We ran MACE-MPA-0 (machine-learned potential) on the point defect V$_{Mn}^{0}$ (next to 8 Mn) in D03 Mn$_3$Si (Mn-rich environment, 32 atoms per supercell) and found that its defect formation enthalpy ΔH$_f$ is 1.6 eV.